Calculated properties

| Formula | Space group | System | Theory | Remark | Result |
|---|---|---|---|---|---|
| gas-phase TaHBr4···AlH3 adduct formed prior to ligand exchange to TaH2Br3 and AlH2Br | - | spin singlet | ωB97X-D3(BJ) | - | entropy at 298 K and 1 bar relative to the separated reactants -159.5 J/(mol K); Ta-Al distance (additional bond between the two reactants) 2.84 Å; Ta-Al Mayer bond order (additional bond between the two reactants) 0.39; H-Al distance (additional bond between the two reactants) 1.72 Å; H-Al Mayer bond order (additional bond between the two reactants) 0.41; total Hirshfeld charge on the first reactant's atoms 0.03 e |
| the reaction WOF4* + H* → WOF3* + HF* on Si-terminated tetragonal WSi2(112) precovered with 7.2 H per nm² | - | 1.24 nm² cell | r2SCAN+rVV10//rev-vdW-DF2 | the same calculation in rev-vdW-DF2 missed its lab check on clean surfaces' barriers; it binds differently on the clean surface | energy of the transition state less that on the clean surface, both relative to the gas 0.16 eV |
| wurtzite OZn | P63mc, No. 186 | S-for-O substitution complexed with a N-for-O substitution, charge 0, spin 1/2, about Cs symmetry, nucleus: Zn with 2 O at 1.95 Å, 1 N at 1.98 Å and 1 S at 2.26 Å, 1.98 Å from the atom with the most spin | HSE06 | - | quadrupole coupling eQVzz/h of ⁶⁷Zn 17.6 MHz; field-gradient asymmetry η 0.71; net spin on the atom (in its Voronoi cell) 0.036 electrons; net s spin on the atom (in its PAW sphere) -0.004 electrons; net p spin on the atom (in its PAW sphere) 0.017 electrons; net d spin on the atom (in its PAW sphere) 0.029 electrons |
| perovskite phase of KNbO3 | - | (110) film, 0% epitaxial strain, R3m phase, pseudocubic a ≤ b, monodomain, at constant strain and T = 0 K | PBEsol | the same calculation in r2SCAN+rVV10 missed its lab check; the cell is polar, so this may be a frozen ferroelectric's response; one mode may be slightly unstable | lowest principal static permittivity 30.2; middle principal static permittivity 51.6; highest principal static permittivity 51.9 |
| TaCp(NH) adsorbed on N-terminated ε-TaN(10-11) | - | - | rev-vdW-DF2 | this method missed its lab check | formation energy (against Ta(s), CH4(g), NH3(g) and H2(g)) 2.26 eV |
| the gas-phase protolysis SiH3F + H2 → SiH4 + HF | - | - | PW6B95-D3(BJ)//ωB97X-D3(BJ) | the same calculation in ωB97M-V missed its lab check on activation energies | activation enthalpy at 298 K (from separated reactants, singlet path) 239.2 kJ/mol |
| TS3, H3PO4-assisted Si-Ge hydrolysis of Si(OH)3-GeH3 (SiGe cluster), aq. | - | 3 further explicit waters, etchant at 1 mol/L, associative path; at this point: 2 H transfers | ωB97M-V/SMD//B3LYP-D4 | - | intrinsic atomic orbital charge on the central Si 1.94 e; intrinsic atomic orbital charge on the leaving Ge -0.15 e |
| Ru(chd)(CO)3 adsorbed on Ru(10-15) precovered with 11.8 H per nm² | - | 1.69 nm² cell, chd: 1,3-cyclohexadiene | rev-vdW-DF2 | an adsorbed state may be short-lived | net Bader charge on the adsorbate -1.12 e; work function change on adsorption -0.69 eV; highest harmonic wavenumber of the adsorbate 3089 cm-1 |